1. ligand-exchange pathway from TiI4 + GeH4 to TiHI3 + GeH3I in the gas phase: PBE0-D3(BJ)//ωB97X-D3(BJ) (remark: not checked against measurements) ΔH_rxn at 298 K 98.1 kJ mol⁻¹
2. SiH(NMe2)3 adsorbed on fluorinated rutile SnO2(110), with 4.7 terminal F and 4.7 bridging F per nm², coverage 0.78 per nm², intact: rev-vdW-DF2//r²SCAN+rVV10 (remark: not checked against measurements; the gap nearly closes, so it's sensitive to the cell and method; depends on the slab's thickness; at best metastable, as a reacted form is lower in r2SCAN+rVV10) E_ad (negative values indicate attraction to the surface) -1.73 eV